Computed values

Calculations on SeV2 in P4/nmm with HISS yield a density of states within about 0.4 eV of the Fermi energy of 0.516 states/eV per atom.
With DFT (LDA), we obtain for Ir2Pt2Rh3 in P-1 a density of states within about 0.4 eV of the Fermi energy of 1.357 states/eV per atom.